First-principles data

HgBe4STe4 [R3m, #160] by r²SCAN+D3(BJ) → mean electron effective mass 0.52 electron masses
CsInBr3 [Imm2, #44] by PBEsol+D3(BJ) → mean electron effective mass 1.15 electron masses
Ba2V2O7 [C2/m, #12] by rev-vdW-DF2 (remark: doubtful) → mean electron effective mass 2.62 electron masses
Cs2SrSn2Se4 [C2/m, #12] by DFT-r2SCAN → mean electron effective mass 0.36 electron masses
YInNb2O8 [P2, #3] by DFT-PBEsol → mean electron effective mass 1.91 electron masses
MgCd2ZnTe4 [Pmm2, #25] by WC → mean electron effective mass 0.10 electron masses
K3NaC4N4 [Fmm2, #42] by vdW-DF3-opt1 (remark: doubtful) → mean electron effective mass 1.74 electron masses
Zr2SnS5Se [P3m1, #156] by rVV10 → mean electron effective mass 0.55 electron masses
K2Na2Mg3ZnP4 [Fmm2, #42] by DFT-PBEsol → mean electron effective mass 0.18 electron masses
RbCsAg3AuAs2 [Cm] by HISS+SOC → mean electron effective mass 0.31 electron masses
Cu2ZnSiS3Te [Cm, #8] by DFT-PBEsol → mean electron effective mass 0.18 electron masses
CdInAsS [R3m, #160] by mBJ → mean electron effective mass 0.12 electron masses
Mg2SnGeP4 [I-4, #82] by DFT (LDA) → mean electron effective mass 0.15 electron masses
CaAlAsO [P6_3mc, #186] by MS-PBEl → mean electron effective mass 0.32 electron masses
Ga2AlSb2As [Imm2, #44] by LMBJ (remark: doubtful) → mean electron effective mass 0.24 electron masses
Rb2NaRhH6 [P-3m1, #164] by DFT-r2SCAN → mean electron effective mass 0.95 electron masses
BaSr5SPo3Te2 [Cm, #8] by GAM (remark: doubtful) → mean electron effective mass 0.41 electron masses
Pt3S4O2 [R3, #146] by r²SCAN+D3(BJ) → mean electron effective mass 0.57 electron masses
SrSF [C2/m, #12] by DFT (LDA) → mean electron effective mass 1.85 electron masses
RbVBr6 [C2/m] by N12 (remark: doubtful) → mean electron effective mass 2.25 electron masses
BaSnSeO6 [P312] by PBEsol+D3(BJ) → mean electron effective mass 0.58 electron masses
Cs2AgIrCl6 [P-3m1] by LDA+SOC → mean electron effective mass 1.38 electron masses
Be2PN3 [Cmc2_1, #36] by DFT-PBEsol → mean electron effective mass 0.56 electron masses
Na2SnF6 [P-31m, #162] by AM05 → mean electron effective mass 0.68 electron masses
ordered ZnS0.25Te0.75 [Cm, #8] by TASK → mean electron effective mass 0.20 electron masses
La2ScAlO6 [P-6m2, #187] by TASK → mean electron effective mass 0.59 electron masses
Ca2Ga4Se7S [Pm, #6] by DFT-r2SCAN → mean electron effective mass 0.39 electron masses
LiTa2NbO8 [Cm, #8] by r²SCAN+D3(BJ)-ATM (remark: doubtful) → mean electron effective mass 2.88 electron masses
ordered AgTe0.25S1.75 [P1, #1] by DFT-PBEsol → mean electron effective mass 0.47 electron masses
Ba4Li3AgAs4 [Imm2, #44] by DFT-r2SCAN (remark: doubtful) → mean electron effective mass 0.40 electron masses
SrS3 [P-42_1m, #113] by WC → mean electron effective mass 0.56 electron masses
K5LiO2Po [P4/mmm, #123] by DFT-PBEsol → mean electron effective mass 0.33 electron masses